Computed values

Task: estimate the rSCAN result for ordered Hf₀.₄Ti₀.₆N [I4/mmm].
Answer: electronic DOS in a window of about ±0.2 eV centered on the Fermi energy 0.402 states/eV per atom

Task: estimate the PBE result for RuIrNiAl₃ [P4mm].
Answer: electronic DOS in a window of about ±0.2 eV centered on the Fermi energy 0.280 states/eV per atom, orientationally averaged unscreened plasma frequency 4.500 eV, intraband plasma energy for polarisation parallel to the basal plane 4.761 eV, intraband plasma frequency ωp (E ∥ c) 3.929 eV, orientationally averaged ρλ figure of merit 15.37 10⁻¹⁶ Ω m² and basal-plane ρλ 12.76 10⁻¹⁶ Ω m²

Q: What does r2SCAN give for Ba₂Sn₂O₅Te [I422] (at 2 gigapascals)?
A: The electronic DOS in a window of about ±0.2 eV centered on the Fermi energy is 0.133 states/eV per atom.

Q: What does PBEsol give for ordered Sc₃Mg₀.₅Cd₀.₅C [Fm3̄m] (+3% equibiaxial strain in (001), other strain components zero)?
A: The electronic DOS in a window of about ±0.2 eV centered on the Fermi energy is 1.271 states/eV per atom, the elastic strain energy is 19.23 meV atom⁻¹ and the mean in-plane stress (negative in compression) is 5.514 GPa.

Task: estimate the LDA result for corundum-type Ti2O3 [R-3c] (-0.5% uniaxial strain along [11-20]) (remark: doubtful).
Answer: electronic DOS in a window of about ±0.2 eV centered on the Fermi energy 0.436 states/eV per atom

Q: What does PBEsol give for TlInSSe [P4/mmm] (+3.6% biaxial strain in the (100) plane)?
A: The electronic DOS in a window of about ±0.2 eV centered on the Fermi energy is 0.540 states/eV per atom and the mean Fermi velocity ⟨vF⟩ is 6.857 10⁵ m/s.

Task: estimate the r2SCAN result for Hg2STe [P4/mmm] (on the lattice of Eu2STe).
Answer: electronic DOS in a window of about ±0.2 eV centered on the Fermi energy 0.607 states/eV per atom and mean Fermi velocity ⟨vF⟩ 4.761 10⁵ m/s

Q: What does PBEsol give for TiN (titanium nitride) (+1.6% uniaxial deformation along [001], cell otherwise fixed)?
A: The electronic DOS in a window of about ±0.2 eV centered on the Fermi energy is 0.413 states/eV per atom, the mean Fermi velocity ⟨vF⟩ is 7.171 10⁵ m/s, the elastic strain energy is 4.569 meV atom⁻¹ and the σ_uniaxial (tensile > 0) is 9.647 GPa.

Q: What does PBEsol give for CoNbO₄ [Cmmm] (at 5 gigapascals)?
A: The electronic DOS in a window of about ±0.2 eV centered on the Fermi energy is 0.359 states/eV per atom.

Q: What does PBE+D4 give for L12 LuAl₃ [Pm3̄m] (remark: doubtful)?
A: The electronic DOS in a window of about ±0.2 eV centered on the Fermi energy is 0.342 states/eV per atom.

Task: estimate the r2SCAN result for ordered Ta₀.₅Nb₀.₅C [P4/mmm] (+1.5% uniaxial deformation along [110], cell otherwise fixed).
Answer: electronic DOS in a window of about ±0.2 eV centered on the Fermi energy 0.328 states/eV per atom, mean Fermi velocity ⟨vF⟩ 8.877 10⁵ m/s, elastic strain energy 4.448 meV atom⁻¹ and σ_uniaxial (tensile > 0) 8.741 GPa

Q: What does MS2 give for WTaS2Se2 [P-6m2]?
A: The electronic DOS in a window of about ±0.2 eV centered on the Fermi energy is 0.438 states/eV per atom.

Task: estimate the PBEsol result for GaH₂F [P4/mmm].
Answer: electronic DOS in a window of about ±0.2 eV centered on the Fermi energy 0.064 states/eV per atom

Q: What does PBE give for Fe₂CoPt [Pmmm]?
A: The electronic DOS in a window of about ±0.2 eV centered on the Fermi energy is 1.054 states/eV per atom, the mean Fermi velocity ⟨vF⟩ is 2.978 10⁵ m/s, the degree of spin polarisation around EF is -54.90 % and the highest spin moment of any atom is 2.662 μB.

Task: estimate the rSCAN result for MoP [P-6m2].
Answer: electronic DOS in a window of about ±0.2 eV centered on the Fermi energy 0.381 states/eV per atom and mean Fermi velocity ⟨vF⟩ 6.284 10⁵ m/s

Task: estimate the PBE+D3(BJ) result for TaMoS₂Se₂ [P3m1] (shear strain of +1.5% between the [11̄00] and [112̄0] directions).
Answer: electronic DOS in a window of about ±0.2 eV centered on the Fermi energy 0.432 states/eV per atom, elastic strain energy 0.953 meV atom⁻¹ and shear component of the stress tensor 1.036 GPa